Computed values

Compound	Space group	Case	Functional	Remark	²⁹Si isotropic hyperfine coupling constant [MHz]	²⁹Si anisotropic hyperfine parameter b (with A∥ = a + 2b) [MHz]
4H-SiC	-	Ge_{Si}-Al_{Si}, 4H polytype, charge 0, spin 1/2, on the hexagonal site of Si and the hexagonal site of Si, about C1 symmetry, nucleus: Si with 4 C at 1.88 to 1.89 Å, 7.88 Å from the atom with the most spin	HSE	probably depends on the cell's size; rough, as it's sensitive to the k-mesh; the isotropic part lacks core polarization	15.6	-2.45
diamond cubic Si	Fd-3m	Au on Si's site next to interstitial vanadium (V, which isn't a vacancy), charge -1, spin 3/2, about C3v symmetry, nucleus: Si with 4 Si at 2.32 to 2.36 Å, 4.81 Å from the atom with the most spin, mean of 3 alike	HSE	sensitive to the k-mesh; the isotropic part lacks core polarization	-14.4	-0.57